DFT results

BiTlTe2 (space group R-3m), (10-14) slab, Te termination above TlBi by r2SCAN+rVV10 -> isotropic part of the surface stress tensor (positive for tension) 0.0 N/m
GaCaN (space group P4/nmm), (100) slab, half a layer of GaCaN termination above GaCaN by DFT-r2SCAN -> isotropic part of the surface stress tensor (positive for tension) 0.2 N/m
CoZn13 (space group C2/m), (100) surface, ending in Zn over 2 Zn by DFT-r2SCAN -> isotropic part of the surface stress tensor (positive for tension) 2.1 N/m
Pt8V (space group I4/mmm), (110) slab, 3 Pt termination above VPt2 by DFT-r2SCAN -> isotropic part of the surface stress tensor (positive for tension) 2.3 N/m
Mg24Ho5 (space group I-43m), (100) slab, 2 Mg termination above 2 Ho by DFT-r2SCAN -> isotropic part of the surface stress tensor (positive for tension) 0.5 N/m
SnMnBiO6 (space group P42nm), (100) slab, O termination above 2 O, BiMnSn, 2 O, O, O, 2 O, BiMnSn and 2 O by DFT-r2SCAN -> isotropic part of the surface stress tensor (positive for tension) 0.6 N/m
L12 RhMn3, (110) slab, half a layer of MnRh termination above 2 Mn by DFT-r2SCAN -> isotropic part of the surface stress tensor (positive for tension) 1.4 N/m
V2Zr2C3 (space group C2/m), (31-1) slab, V termination above Zr2C3 by DFT-r2SCAN -> isotropic part of the surface stress tensor (positive for tension) 2.2 N/m
BaNi2Ge (space group Pmmn), (010) surface, ending in Ni over BaGe by DFT-r2SCAN -> isotropic part of the surface stress tensor (positive for tension) 0.5 N/m
Pt3Sc2Si2 (space group Pbam), (201) slab, Si termination above Sc by DFT-r2SCAN -> isotropic part of the surface stress tensor (positive for tension) 1.7 N/m
SrCrO4 (space group P21/c), (010) surface, ending in half a plane of O over O, SrCrO, O, O, SrCrO, O, 2 O and O by DFT-r2SCAN -> isotropic part of the surface stress tensor (positive for tension) 0.9 N/m
In3ZnLa4 (space group P4/mmm), (110) slab, In3ZnLa4 termination above In3ZnLa4 by DFT-r2SCAN -> isotropic part of the surface stress tensor (positive for tension) 1.8 N/m
BiTe2 (space group C2/m), (201) slab, Te termination above Te and 2 Te by r2SCAN+rVV10 -> isotropic part of the surface stress tensor (positive for tension) 0.9 N/m
cubic TiSrO3, (210) slab, half a layer of SrO termination above TiO2 by DFT-r2SCAN -> isotropic part of the surface stress tensor (positive for tension) 0.0 N/m
zinc-blende CdTe, (110) slab, CdTe termination above CdTe by r2SCAN+rVV10 -> isotropic part of the surface stress tensor (positive for tension) 0.3 N/m
PdSrAs (space group P63/mmc), (0001) slab, half a layer of Sr termination above PdAs by DFT-r2SCAN -> isotropic part of the surface stress tensor (positive for tension) -0.5 N/m
GaIr2LaP (space group P4/nmm), (112) slab, P termination above Ir by DFT-r2SCAN -> isotropic part of the surface stress tensor (positive for tension) 2.4 N/m
LaP5 (space group P21/m), (001) slab, La termination above P by DFT-r2SCAN -> isotropic part of the surface stress tensor (positive for tension) -1.3 N/m
EuSi2 (space group I41/amd), (101) slab, Eu termination above Si by DFT-r2SCAN -> isotropic part of the surface stress tensor (positive for tension) 0.5 N/m
EuCsS2 (space group R-3m), (0001) slab, half a layer of Cs termination above S by r2SCAN+rVV10 -> isotropic part of the surface stress tensor (positive for tension) 0.1 N/m
NiAs-type SnIr, (10-11) slab, half a layer of Ir termination above Sn by DFT-r2SCAN -> isotropic part of the surface stress tensor (positive for tension) 0.7 N/m
Ir2Ni (space group Immm), (011) slab, half a layer of Ni termination above Ir by DFT-r2SCAN -> isotropic part of the surface stress tensor (positive for tension) 1.8 N/m
CuTiGe (space group Pnma), (210) slab, Ge termination above Ti by DFT-r2SCAN -> isotropic part of the surface stress tensor (positive for tension) 2.7 N/m
Ga4RhNi3Y2 (space group P-4m2), (112) slab, NiGa termination above Y2NiRhGa2 by DFT-r2SCAN -> isotropic part of the surface stress tensor (positive for tension) 1.4 N/m